Computed values

With vdW-DF2, we obtain for ordered Ta₀.₅Nb₀.₅Pt in C2/m, monoclinic a density of states N(E) averaged over approximately E_F ± 0.2 eV of 0.982 states/eV per atom.
With DFT (LDA), we obtain for CaCu3 in R-3m a density of states N(E) averaged over approximately E_F ± 0.2 eV of 0.400 states/eV per atom and an average Fermi velocity of 7.220 10⁵ m/s.
With WC, we obtain for ordered In₀.₇₅Ga₀.₂₅Bi in P4̄m2, tetragonal a density of states N(E) averaged over approximately E_F ± 0.2 eV of 0.145 states/eV per atom.
With HSE12s, we obtain for ε-Au₃In a density of states N(E) averaged over approximately E_F ± 0.2 eV of 0.264 states/eV per atom.
Calculations on NiCu₂Al in I4/mmm, tetragonal with WC yield a density of states N(E) averaged over approximately E_F ± 0.2 eV of 0.419 states/eV per atom and an average Fermi velocity of 7.121 10⁵ m/s.
With SG4, we obtain for Zr₄Au in I4/mmm, tetragonal a density of states N(E) averaged over approximately E_F ± 0.2 eV of 0.858 states/eV per atom.
With r²SCAN+D3(BJ), we obtain for Ag₃Pd in Pm3̄m, cubic (cell parameters taken from Ag₃Cu) (remark: doubtful) a density of states N(E) averaged over approximately E_F ± 0.2 eV of 0.240 states/eV per atom and an average Fermi velocity of 10.07 10⁵ m/s.
With DFT (LDA), we obtain for Pt₅SiP in P4/mmm, tetragonal a density of states N(E) averaged over approximately E_F ± 0.2 eV of 0.414 states/eV per atom.
Calculations on SrMg₄Sc in F4̄3m, cubic (+2.4% uniaxial deformation along [110], cell otherwise fixed) with BEEF-vdW yield a density of states N(E) averaged over approximately E_F ± 0.2 eV of 0.887 states/eV per atom, an energy difference ΔE with respect to the unstrained lattice of 3.009 meV/atom and an applied uniaxial stress (σ > 0 for tension) of 1.422 GPa.
Calculations on ordered Ba₀.₇₅Ca₀.₂₅ in Pm3̄m, cubic (cell parameters taken from Ba₃Sr) with DFT (LDA) yield a density of states N(E) averaged over approximately E_F ± 0.2 eV of 1.973 states/eV per atom and an average Fermi velocity of 2.204 10⁵ m/s.
With r²SCAN+SOC, we obtain for Sc₂PBi in P6₃/mmc, hexagonal (at 0.5 GPa) a density of states N(E) averaged over approximately E_F ± 0.2 eV of 0.465 states/eV per atom.
With DFT (LDA), we obtain for Hf2VS3Te3 in P3m1 (on the lattice of Hf2NbS3Te3) a density of states N(E) averaged over approximately E_F ± 0.2 eV of 0.492 states/eV per atom, a spin polarisation of the electronic states near the Fermi level of 51.95 % and a largest on-site spin moment of 1.291 μ_B.